Calculations on RbFe₂F₆ (Imma, #74) with r2SCAN yield a formation energy of -2.70 eV/atom. Calculations on Ba₂EuNbO₆ (C2/m, #12) with r2SCAN yield a formation energy of -3.19 eV/atom.